DFT results

We ran PBEsol on orthorhombic KLaTi2O6 (space group Amm2) (-1% uniaxial strain along [100]) and found that its calculated bandgap energy is 1.86 eV. We ran GLLB-SC on a 2D sheet of BiSb5Te9 and found that its calculated bandgap energy is 1.26 eV.